We ran vdW-DF-C09 on a 2D form of boron phosphide (BP) (space group P6$_3$/mmc) (2 layers) and found that its directionally averaged hole effective mass (harmonic mean) is 0.103 m_e. When In$_3$PAsSb (space group Cm) is calculated with DFT (PBEsol), the Θ$_D$ (elastic) is 234.9 K. When cubic rubidium hexaiodostannate is calculated with DFT (PBEsol), the E$_{form}$ is -1.07 eV atom⁻¹. When the (11$\bar{2}$0) surface of Rb$_4$IrAuC$_4$ (space group P$\bar{3}$m1) (11.0 Å film) is calculated with DFT (PBE), the E$_{vac}$ − E$_{CBM}$ is 1.37 eV. When BiAsFeAlO$_6$ (space group R3) is calculated with PET-OMat-S (machine-learned potential), the C$_{11}$ is 186.8 GPa, the C$_{12}$ is 95.59 GPa, the C$_{13}$ is 12.20 GPa, the C$_{33}$ is 116.0 GPa, the C$_{44}$ is 8.83 GPa and the maximum zone-centre phonon frequency ω$_{max}$ of the modelled cell is 745.7 cm^-1. Measurements on H2MnO2 (P-3m1) find an ordered moment of 4.9 μB (trigonal, for Mn, 4.2 K). We ran DFT-LDA on pyrochroite H$_2$MnO$_2$ (space group P$\bar{3}$m1) (remark: not the ground state) and found that its largest local spin magnetic moment μ$_{spin}$ is 4.370 Bohr magnetons. When a 2D form of 1T-chromium ditelluride (1 layer) is calculated with rVV10, the ⟨d$_{NN}$⟩ is 2.728 Å, the out-of-plane distance between the outermost atoms is 3.351 Å and the lattice parameter a is 3.728 Å. When the (010) surface of ordered Hf$_{0.5}$Zr$_{0.5}$O$_2$ (space group P2$_1$/m) (3.6 Å film) is calculated with DFT (PBEsol), the γ$_{surf}$ is 0.99 J m-2. When a neutral boron vacancy in lutetium nickel borocarbide (LuNi$_2$B$_2$C) (space group I4/mmm) (30-atom cell, from the pure elements) is calculated with PET-MAD-S 1.6 (machine-learned potential), the formation energy is 2.33 eV. When the (11$\bar{2}$0) surface of MnCoS$_2$ (space group R$\bar{3}$m) (3.4 Å film) is calculated with PET-OMat-S (machine-learned potential), the γ$_{surf}$ is 0.49 J m-2. We ran DFT (PBE) on ordered YSc$_{1.5}$Al$_{0.5}$InN$_4$ (space group Pmm2) and found that its directionally averaged hole effective mass (harmonic mean) is 0.469 m_e and its maximum zone-centre phonon frequency ω$_{max}$ of the modelled cell is 638.7 cm^-1. We ran MACE-MPA-0 (machine-learned potential) on K4SeS4 (space group P-43m) and found that its E$_{form}$ is -0.68 eV atom⁻¹. We ran RPBE on SnSi$_7$Ge$_7$C (space group R3m) (remark: doubtful: it includes the strain energy of another functional's geometry) and found that its E$_{form}$ is 0.20 eV atom⁻¹. We ran DFT (PBE) on VCo3N (space group Pm-3m) and found that its density of electronic states g(E) within roughly 0.4 eV on either side of the Fermi level is 1.081 states/eV per atom, its near-E$_F$ spin polarization is 29.73 % and its largest local spin magnetic moment μ$_{spin}$ is 1.254 Bohr magnetons. We ran DFT (PBEsol) on the (11$\bar{2}$0) surface of FeCo$_3$ (space group P$\bar{6}$m2) (4.9 Å film) (remark: doubtful: the cells may differ in a second way, such as a distortion that only some of them made, so their differences needn't come from the stated change) and found that its ⟨d$_{NN}$⟩ is 2.358 Å, its slab thickness d between the centres of the outermost atoms is 3.746 Å and its smallest interatomic separation is 2.340 Å. When SnPbGe$_2$Si$_{20}$ (space group P1) is calculated with r2SCAN meta-GGA, the directionally averaged hole effective mass (harmonic mean) is 0.203 m_e. When LaRu$_3$SiGe (space group P6$_3$/mmc) is calculated with DFT (PBEsol), the E$_{form}$ is -0.53 eV atom⁻¹. We ran DFT (PBE) on the (11$\bar{2}$0) surface of MgPbSeTe (space group R3m) (6.4 Å film) and found that its computed direct band gap is 0.788 eV. We ran DFT (PBE) on the (110) surface of SnGeO4 (space group I41md) (7.0 Å film) and found that its E$_{vac}$ − E$_{CBM}$ is 6.31 eV. We ran DFT (PBEsol) on the (100) surface of o-hafnium oxide (space group Pca2$_1$) (5.2 Å film) and found that its γ$_{surf}$ is 1.47 J m-2. We ran SCAN on the (0001) surface of alpha-Ga2O3 (space group R-3c) (9.0 Å film) (remark: doubtful: it includes the strain energy of another functional's geometry) and found that its γ$_{surf}$ is 1.29 J m-2. When the (100) surface of HfZrCu (space group I4mm) (7.9 Å film) is calculated with DFT (PBEsol), the E$_{vac}$ − E$_F$ is 3.73 eV. When a 2D form of Hf$_3$TaSSe$_7$ is calculated with revPBE, the computed band gap E$_g$ is 0.00 eV. When the (100) surface of CaCoNiP$_2$ (space group I$\bar{4}$m2) (7.7 Å film) is calculated with PW91, the magnetic moment is 0.00 μB/atom.